| formula | space group | system | theory | remark | conduction-band effective mass [m₀] | observed |
|---|---|---|---|---|---|---|
| HfSi5N8 | F-43m | - | GFN1-xTB (tight binding) | doubtful | 5.00 | - |
| LiAgPb₂Te₂F₂ | P4̄m2, no. 115 | - | r²SCAN | - | 0.26 | - |
| LaTaN₂O | P3₂21, no. 154 | - | GGA-PBEsol | - | 0.34 | - |
| Ca₂TeF₂ | P3̄m1, no. 164 | - | vdW-DF2 | - | 0.48 | - |
| Na4TeO5 | I4 | +1% biaxial strain in the (110) plane, other dimensions held | SCAN | - | 0.48 | - |
| In₂Ga₃Al₂As₇ | R3m, no. 160 | - | r²SCAN | - | 0.05 | - |
| Ta₂O₅ | Pbam, no. 55 | - | r²SCAN | - | 0.73 | - |
| tetragonal scheelite BiVO₄ | - | +0.8% equibiaxial strain in (001) | WC | - | 1.06 | - |
| Cs₂LiYI₆ | Fm3̄m, no. 225 | uniaxial strain ε = -1% along [110] | GGA-PBEsol | - | 0.81 | - |
| MgPbSSe | R3m, no. 160 | - | GGA-PBEsol | - | 0.27 | - |
| CaO | - | -1.2% equibiaxial strain in (110) | GGA-PBEsol | doubtful | 0.54 | unstrained CaO (phase not stated): electron mass 0.68 m_e (700 to 800 K, polaron, Hall mobility) |
| HgAs₂ | Pna2₁, no. 33 | - | HSE | - | 0.12 | - |